Computed values

## bare (-111) surface of the monoclinic polymorph of ZrO2, ordered monolayer of the carboxylic acid C12H22O2 (R-COOH → RCOO* + H*, R = undec-10-enyl, H* on a surface anion)
BEEF-vdW on rev-vdW-DF2 geometries results
remark: not checked against measurements; a small difference, which magnifies errors
reaction energy ΔE_r per molecule inserted into the monolayer (from 2.25 to 4.51 molecules/nm², negative if downhill): -1.5 eV

## uncovered (110) surface of TiO2 with the rutile structure, ordered monolayer of the alcohol C8H18O (R-OH → RO* + H*, R = octyl, H* on a surface anion)
BEEF-vdW on rev-vdW-DF2 geometries results
remark: not checked against measurements; sensitive to the slab's thickness; a small difference, which magnifies errors; at one density or more, protons moved, so the layer isn't quite the equation's product
reaction energy ΔE_r per molecule inserted into the monolayer (from 2.61 to 3.49 molecules/nm², negative if downhill): -1.5 eV
reaction energy ΔE_r per molecule inserted into the monolayer (from 3.49 to 5.23 molecules/nm², negative if downhill): -0.4 eV

## bare hexagonal La2O3(0001), ordered monolayer of the carboxylic acid C19H38O2 (R-COOH → RCOO* + H*, R = octadecyl, H* on a surface anion)
optB88-vdW on rev-vdW-DF2 geometries results
remark: not checked against measurements; a small difference, which magnifies errors; at one density or more, includes a rearrangement of the surface
reaction energy ΔE_r per molecule inserted into the monolayer (from 2.99 to 3.74 molecules/nm², negative if downhill): -4.7 eV
reaction energy ΔE_r per molecule inserted into the monolayer (from 3.74 to 4.99 molecules/nm², negative if downhill): -1.9 eV

## adsorbate-free AlN(10-10), ordered monolayer of the carboxylic acid C7HF5O2 (R-COOH → RCOO* + H*, R = pentafluorophenyl, H* on a surface anion)
BEEF-vdW on rev-vdW-DF2 geometries results
remark: not checked against measurements; a small difference, which magnifies errors
reaction energy ΔE_r per molecule inserted into the monolayer (from 2.59 to 3.24 molecules/nm², negative if downhill): -5.3 eV
reaction energy ΔE_r per molecule inserted into the monolayer (from 3.24 to 4.32 molecules/nm², negative if downhill): -2.3 eV

## adsorbate-free RuAl(110), ordered monolayer of the alcohol C12H26O (R-OH → RO* + ½ H2, R = dodecyl)
rev-vdW-DF2 results
remark: not checked against measurements; r2SCAN+rVV10's magnetism here may be an artefact; a small difference, which magnifies errors
reaction energy ΔE_r per molecule inserted into the monolayer (from 3.19 to 3.99 molecules/nm², negative if downhill): -2.4 eV
reaction energy ΔE_r per molecule inserted into the monolayer (from 3.99 to 5.32 molecules/nm², negative if downhill): -1.5 eV

## pristine Al(111), ordered monolayer of the phosphonic acid C18H39O3P (R-PO(OH)2 → RPO3* + H2, R = octadecyl)
r²SCAN+rVV10 on rev-vdW-DF2 geometries results
remark: not checked against measurements; a thicker slab binds a little more weakly; a small difference, which magnifies errors; at one density or more, the molecules pull a cation off the surface, and may etch it
reaction energy ΔE_r per molecule inserted into the monolayer (from 4.15 to 4.84 molecules/nm², negative if downhill): -9.1 eV

## bare Pd(111), ordered monolayer of the carboxylic acid C7H6O2 (R-COOH → RCOO* + ½ H2, R = phenyl)
r²SCAN+rVV10 on rev-vdW-DF2 geometries results
remark: not checked against measurements; r2SCAN+rVV10's magnetism here may be an artefact; a small difference, which magnifies errors; at one density or more, without spin, though the layer may be magnetic
reaction energy ΔE_r per molecule inserted into the monolayer (from 4.36 to 5.09 molecules/nm², negative if downhill): -1.2 eV

## pristine Mo(110), ordered monolayer of the carboxylic acid C7H5F9O2 (R-COOH → RCOO* + ½ H2, R = 1H,1H,2H,2H-perfluorohexyl)
optB88-vdW on rev-vdW-DF2 geometries results
remark: not checked against measurements; a small difference, which magnifies errors; at one density or more, a carboxylate has bent over, and binds through its carbon too
reaction energy ΔE_r per molecule inserted into the monolayer (from 2.38 to 2.86 molecules/nm², negative if downhill): -2.6 eV
reaction energy ΔE_r per molecule inserted into the monolayer (from 2.86 to 3.58 molecules/nm², negative if downhill): -3.1 eV

## clean wz-ZnO(10-10) surface, ordered monolayer of the amine C6H7N (R-NH2 → RNH2*, R = phenyl)
optB88-vdW on rev-vdW-DF2 geometries results
remark: not checked against measurements; a small difference, which magnifies errors
reaction energy ΔE_r per molecule inserted into the monolayer (from 2.39 to 2.98 molecules/nm², negative if downhill): -1.7 eV
reaction energy ΔE_r per molecule inserted into the monolayer (from 2.98 to 3.98 molecules/nm², negative if downhill): -1.5 eV

## bare tetragonal SrTiO3(001), SrO-ended, ordered monolayer of the amine C18H39N (R-NH2 → RNH2*, R = octadecyl)
optB88-vdW on rev-vdW-DF2 geometries results
remark: not checked against measurements; a small difference, which magnifies errors
reaction energy ΔE_r per molecule inserted into the monolayer (from 3.30 to 4.95 molecules/nm², negative if downhill): -3.0 eV

## 4H-SiC(0001) with one OH on every top-layer Si atom, ordered monolayer of the silanetriol C12H12O3Si (O-H* + R-Si(OH)3 → O-Si(OH)2R* + H2O, R = biphenyl-4-yl)
BEEF-vdW on rev-vdW-DF2 geometries results
remark: not checked against measurements; on the hexagonally stacked one of this polytype's two terraces; the silanes aren't cross-linked; a small difference, which magnifies errors; at one density or more, a packing that reacted further is lower, so the layer may not last
reaction energy ΔE_r per molecule inserted into the monolayer (from 4.07 to 4.88 molecules/nm², negative if downhill): 6.9 eV

## bare β-Ga2O3(010), ordered monolayer of the thiol C10H5F17S (R-SH → RS* + H*, R = 1H,1H,2H,2H-perfluorodecyl, H* on a surface anion)
BEEF-vdW on rev-vdW-DF2 geometries results
remark: not checked against measurements; the uncoated surface has a lower, rebuilt form; a small difference, which magnifies errors
reaction energy ΔE_r per molecule inserted into the monolayer (from 1.46 to 2.91 molecules/nm², negative if downhill): -2.5 eV

## pristine W(110), ordered monolayer of the carboxylic acid C7HF5O2 (R-COOH → RCOO* + ½ H2, R = pentafluorophenyl)
r²SCAN+rVV10 on rev-vdW-DF2 geometries results
remark: not checked against measurements; a small difference, which magnifies errors; at one density or more, a carboxylate has bent over, and binds through its carbon too
reaction energy ΔE_r per molecule inserted into the monolayer (from 2.83 to 3.54 molecules/nm², negative if downhill): -3.3 eV
reaction energy ΔE_r per molecule inserted into the monolayer (from 3.54 to 4.04 molecules/nm², negative if downhill): -3.1 eV

## bare MgO(100), ordered monolayer of the phosphonic acid C6H7O3P (R-PO(OH)2 → RPO3H* + H*, R = phenyl, H* on a surface anion)
optB88-vdW on rev-vdW-DF2 geometries results
remark: not checked against measurements; a small difference, which magnifies errors; at one density or more, protons moved, so the layer isn't quite the equation's product; at one density or more, the molecules pull a cation off the surface, and may etch it
reaction energy ΔE_r per molecule inserted into the monolayer (from 3.25 to 3.79 molecules/nm², negative if downhill): -5.2 eV
reaction energy ΔE_r per molecule inserted into the monolayer (from 3.79 to 4.55 molecules/nm², negative if downhill): -3.6 eV

## pristine Rh(111), ordered monolayer of the phosphonic acid C11H26NO3P (R-PO(OH)2 → RPO3H* + ½ H2, R = 11-aminoundecyl)
BEEF-vdW on rev-vdW-DF2 geometries results
remark: not checked against measurements; a small difference, which magnifies errors
reaction energy ΔE_r per molecule inserted into the monolayer (from 3.22 to 4.02 molecules/nm², negative if downhill): -0.6 eV
reaction energy ΔE_r per molecule inserted into the monolayer (from 4.02 to 4.60 molecules/nm², negative if downhill): -3.0 eV

## diamond(111), with one H on each top C atom, ordered monolayer of the alkene C20H40 (C-H* + R-CH=CH2 → C-CH2CH2R*, R = octadecyl)
rev-vdW-DF2 results
remark: not checked against measurements; a small difference, which magnifies errors
reaction energy ΔE_r per molecule inserted into the monolayer (from 3.65 to 4.56 molecules/nm², negative if downhill): -2.4 eV
reaction energy ΔE_r per molecule inserted into the monolayer (from 4.56 to 5.21 molecules/nm², negative if downhill): -1.7 eV